Calculated properties

Within r2SCAN, a Zn atom (bonded to 4 O at 1.89 to 2.01 Å) (the lower in coupling of 2 such) in amorphous InGaZnO4 (defect-free, quenched sample 6) (remark: such values missed their lab check; a learned potential made the glass) is found to have a zinc-67 quadrupolar coupling C_Q of -21.5 MHz and an asymmetry ηQ of the quadrupole coupling tensor of 0.69.